| compound | method | remark | result |
|---|---|---|---|
| BaSe(100)/BaO<sub>2</sub>(001) interface | r2SCAN+rVV10 with HSE06 band edges | - | valence band offset ΔE<sub>v</sub> (positive if lower in BaO<sub>2</sub>) 0.983 eV; conduction band offset ΔE<sub>c</sub> (positive if lower in BaO<sub>2</sub>) -0.207 eV |
| BaO(100)/Ca<sub>4</sub>P<sub>2</sub>O(001) interface | r2SCAN+rVV10 with HSE06 band edges | - | valence band offset ΔE<sub>v</sub> (positive if lower in Ca<sub>4</sub>P<sub>2</sub>O) -2.18 eV; conduction band offset ΔE<sub>c</sub> (positive if lower in Ca<sub>4</sub>P<sub>2</sub>O) -0.987 eV |
| KCl(100)/LiF(100) interface | r2SCAN+rVV10 with HSE06 band edges | - | valence band offset ΔE<sub>v</sub> (positive if lower in LiF) 1.90 eV; conduction band offset ΔE<sub>c</sub> (positive if lower in LiF) -3.36 eV |
| Si(100)/Ca<sub>3</sub>WO<sub>6</sub>(010) interface, coincidence cell 3 | r2SCAN+rVV10 with HSE06 band edges | - | valence band offset ΔE<sub>v</sub> (positive if lower in Ca<sub>3</sub>WO<sub>6</sub>) 4.07 eV; conduction band offset ΔE<sub>c</sub> (positive if lower in Ca<sub>3</sub>WO<sub>6</sub>) 0.564 eV |
| NdNbO<sub>4</sub>(110)/SnO<sub>2</sub>(100) interface | r2SCAN+rVV10 with HSE06 band edges | 4f levels left out | valence band offset ΔE<sub>v</sub> (positive if lower in SnO<sub>2</sub>) 1.20 eV; conduction band offset ΔE<sub>c</sub> (positive if lower in SnO<sub>2</sub>) 3.53 eV |
| F-43m GaSb(110) on I4/mcm RbN3(100), fit 2 | r2SCAN+rVV10 with HSE06 band edges | - | valence band offset ΔE<sub>v</sub> (positive if lower in RbN<sub>3</sub>) 3.39 eV; conduction band offset ΔE<sub>c</sub> (positive if lower in RbN<sub>3</sub>) -1.56 eV |
| P63/mmc GaS(0001) on P63/mmc MoTe2(0001) | r2SCAN+rVV10 with HSE06 band edges | - | valence band offset ΔE<sub>v</sub> (positive if lower in MoTe<sub>2</sub>) -0.976 eV; conduction band offset ΔE<sub>c</sub> (positive if lower in MoTe<sub>2</sub>) 0.0927 eV |
| Pm-3m KZnF3(110) on Ima2 Sr2In2O5(100) | r2SCAN+rVV10 with HSE06 band edges | - | valence band offset ΔE<sub>v</sub> (positive if lower in Sr<sub>2</sub>In<sub>2</sub>O<sub>5</sub>) -2.92 eV; conduction band offset ΔE<sub>c</sub> (positive if lower in Sr<sub>2</sub>In<sub>2</sub>O<sub>5</sub>) 1.16 eV |
| Mg<sub>2</sub>GeO<sub>4</sub>(110)/InP(110) interface | r2SCAN+rVV10 with HSE06 band edges | - | valence band offset ΔE<sub>v</sub> (positive if lower in InP) -2.65 eV; conduction band offset ΔE<sub>c</sub> (positive if lower in InP) 1.21 eV |
| Fm-3m SrF2(111) on R3m MoS2(0001) | r2SCAN+rVV10 with HSE06 band edges | - | valence band offset ΔE<sub>v</sub> (positive if lower in MoS<sub>2</sub>) -3.58 eV; conduction band offset ΔE<sub>c</sub> (positive if lower in MoS<sub>2</sub>) 4.08 eV |
| R-3c AlF3(0001) on P63/mmc MoS2(0001) | r2SCAN+rVV10 with HSE06 band edges | - | valence band offset ΔE<sub>v</sub> (positive if lower in MoS<sub>2</sub>) -8.82 eV; conduction band offset ΔE<sub>c</sub> (positive if lower in MoS<sub>2</sub>) 0.481 eV |
| AlN(11-20)/CaMoO<sub>4</sub>(001) interface | r2SCAN+rVV10 with HSE06 band edges | - | valence band offset ΔE<sub>v</sub> (positive if lower in CaMoO<sub>4</sub>) 1.73 eV; conduction band offset ΔE<sub>c</sub> (positive if lower in CaMoO<sub>4</sub>) 2.56 eV |